## 3C-silicon carbide, W_Si defect, neutral, 2 unpaired electrons
r2SCAN + T-matrix results
remark: not checked against measurements; leaves out scattering by the defect's spin or reorientation
lowest phonon resonance frequency (sharp or broad resonance) in the scattering phase shifts: 3.3 THz

## first transition state in the aqueous cleavage of the Zr-N bond of Zr(OH)3-NH2 (a cluster model of the oxidised surface of a nitride of Zr) by H3PO4, 3 further explicit waters, etchant at 1 mol/L, a path on which the metal first binds the new group; at this point: Zr-O forms
ωB97M-V/SMD//B3LYP-D4 results
bond order (Wiberg) of the nascent Zr–O bond: 0.12

## baddeleyite (zirconium dioxide), (V_O + Ca_Zr) complex, in its lowest form at each charge
r2SCAN results
remark: not checked against measurements
lowest principal elastic dipole moment at charge 0 (positive sign: defect expands the lattice): 5.0 eV
second-largest principal component of the elastic dipole tensor for charge state 0 (positive if the defect expands the lattice): 6.2 eV
P1 in the 0 charge state (elastic dipole principal values ordered P1 ≥ P2 ≥ P3, positive for dilatation of the crystal): 6.9 eV

## tetragonal MoSi2(110) ∥ 3C-SiC(111) (Si-terminated) coincidence interface with Ru on an Si site, one solute atom per 0.71 nm², matched at 4:9 surface cells, rotated by 0.1°, SiC strained by -2% and -2.3%
r2SCAN results
remark: this method missed its lab check; an idealized interface, with no sites tried inside the SiC; may not be fully relaxed
Δ(2γ_int) per solute atom in the Rice-Wang model, solute on the MoSi2 fracture surface (negative = embrittling): -0.07 eV
solute-induced change in the work of separation per unit area, with the solute left on the MoSi2 fracture surface: -0.02 J m⁻²